DFT results

r2SCAN+rVV10 gives the reaction O-H* + Hf(NEtMe)4 → O-Hf(NEtMe)3* + HNEtMe (first ligand exchange) on hydroxylated bixbyite In$_{2}$O$_{3}$(111) surface with a bridging OH density of 3.4 nm⁻² (1.78 nm² cell) a TS distance between the H and N atoms that become bonded of 1.33 Å, a TS distance between the Hf and O atoms that become bonded of 2.13 Å, a d(O–H) at the TS (bond cleaved) of 1.21 Å, a d(Hf–N) at the TS (bond cleaved) of 2.23 Å and a lower-bound estimate of the transition structure's imaginary frequency of 857 cm⁻¹.